Simulation summary

2H-YCuO2, uniaxial [0001] strain of +0.8% by r2SCAN+D3(BJ)-ATM → frequency of the lowest Γ-point optical mode (negative values denote imaginary frequencies) 40.08 cm⁻¹, average electronic part of the relative permittivity 4.641, long-wavelength index of refraction (isotropic average) 2.154, ne − no -0.151
TaIrSn [F-43m] by DFT-PBEsol → compression modulus 200 GPa
Ti2TaAl5 [I4/mmm] by PET-OMAD-S (machine-learned potential) → elastic modulus C44 95.50 GPa, isotropic Poisson ratio (VRH) 0.251, longitudinal wave velocity of the polycrystalline aggregate 6.229 km s⁻¹, polycrystalline transverse sound velocity 3.591 km s⁻¹, θD from elastic constants 474.8 K
Ga7AlS8 [P3m1] by B1WC → theoretical electronic band gap 2.24 eV
Cd4Bi2O [I4/mmm, No. 139] by r2SCAN+rVV10 → formation energy from the elements -0.21 eV atom⁻¹
LiBiTi2O6 [P4mm, No. 99] by r2SCAN+D3(BJ)-ATM → static dielectric constant 36.8
Ni3Zn [Pm-3m, No. 221] by MACE-MPA-0 (machine-learned potential) → frequency of the lowest Γ-point optical mode (negative values denote imaginary frequencies) 156.5 cm⁻¹
ScCu3 [P63/mmc] by DFT-HSE06 → theoretical electronic band gap 0.00 eV
KCu4P3 [R-3m, No. 166] by DFT (LDA) → density of electronic states g(E) within roughly 0.2 eV on either side of the Fermi level 0.453 states/eV per atom
Ti2Pt2Ni2InAl [P-4m2, No. 115], external pressure of 3 GPa by DFT-PBEsol (remark: without LO-TO splitting) → highest Γ-point phonon frequency 339 cm⁻¹
InAu2Sb [R-3m, No. 166], uniaxial [1-100] strain of +2.4% by PET-OMat-S (machine-learned potential) → frequency of the lowest Γ-point optical mode (negative values denote imaginary frequencies) 69.83 cm⁻¹
AuCuHgSnS4 [I-4, No. 82] by MACE-MPA-0 (machine-learned potential) → frequency of the lowest Γ-point optical mode (negative values denote imaginary frequencies) -29.86 cm⁻¹